compound & system & method & remark & result \\
\hline
hydroxylated α-Al2O3(0001) surface bearing 15.3 bridging OH per nm² & reaction O-Al(NMe2)2* + H2O → O-Al(NMe2)(OH)* + HNMe2 (co-reactant's ligand exchange; following O-H* + Al(NMe2)3 → O-Al(NMe2)2* + HNMe2; the grafted Al is bonded to one O and one OH of the surface), calculated in a cell of 1.37 square nanometers & RPBE//r2SCAN+rVV10 & not checked against measurements & adsorption energy before reaction (negative if bound) -0.25 eV; reaction energy (from the separated reactants to the separated products) -0.90 eV; reaction energy (from the separated reactants to the separated products, at the best site found) -0.81 eV; reaction energy (from the separated reactants to the adsorbed products, before desorption) -0.56 eV; desorption energy of the gaseous product -0.34 eV \\
monoclinic HfO2 & Cu-Si pair (Cu(i)–Si(Hf)), charge +2, spin 1/2, about C1 symmetry, nucleus: O with 1 Cu at 1.92 Å and 3 Hf at 2.13 to 2.17 Å, 1.92 Å from the atom with the most spin & PBEsol on HSE06 geometries & - & isotropic ¹⁷O hyperfine coupling a -21.9 MHz; axial ¹⁷O hyperfine coupling b (A∥ = a + 2b) -15.7 MHz; quadrupole coupling eQVzz/h of ¹⁷O -3.27 MHz; net spin on the atom (in its Voronoi cell) 0.092 electrons \\
clean InAs(110) & reaction GaCl3(g) → GaCl2* + Cl* (dissociative adsorption; GaCl2 goes to the As atom and Cl to the In atom) at two bonded surface atoms (bare In and bare As), 1.57 nm² cell & transition-state theory on RPBE//r2SCAN+rVV10 & r2SCAN+rVV10 missed its lab check on barriers & log10 of the rate constant of crossing the barrier in s⁻¹ (from the adsorbed state, 400 °C) 8.2; log10 of the rate constant of crossing the barrier in s⁻¹ (from the adsorbed state, 550 °C) 9.1; log10 of the rate constant of crossing the barrier in s⁻¹ (from the adsorbed state, 700 °C) 9.7 \\
amorphous SiO2 surface with 4.1 OH groups per square nanometer & reaction (O)2ZrCl2* + H2O → (O)2ZrCl(OH)* + HCl (co-reactant's ligand exchange; following O-H* + ZrCl4 → O-ZrCl3* + HCl and then O-H* + O-ZrCl3* → (O)2ZrCl2* + HCl; the grafted Zr is bonded to two O and one OH of the surface), calculated in a cell of 1.45 square nanometers & r2SCAN+rVV10 & one patch of a glass that a learned potential made; so low a frequency is only rough & lower bound on the transition state's imaginary frequency 140 cm-1 \\